| Crystal | Space group | Functional | Result |
|---|---|---|---|
| KScS2 | R-3m | r²SCAN | density 2.67 g/cm³; energy above competing phases -87 meV/atom; cohesive energy 4.73 eV/atom |
| L12 AgAu3 | Pm-3m | r²SCAN | density 16.64 g/cm³; energy above competing phases -13 meV/atom; cohesive energy 3.34 eV/atom; states at Fermi level 0.27 per eV per atom |
| ScTiH3 | R3m | r²SCAN | density 3.36 g/cm³; energy above competing phases 67 meV/atom; cohesive energy 3.69 eV/atom; states at Fermi level 0.35 per eV per atom |
| Rh2MgAs | Fm-3m, cubic | r²SCAN | density 8.83 g/cm³; energy above competing phases 191 meV/atom; cohesive energy 4.29 eV/atom; states at Fermi level 0.38 per eV per atom |